Fr2Te2Se3 (C2/m)
functional: r²SCAN+rVV10
Fermi-level DOS including spin-orbit effects: 0.07 per eV per atom

CuIr2O6 (P4_2/mnm)
functional: r²SCAN+U
Fermi-level DOS including spin-orbit effects: 0.40 per eV per atom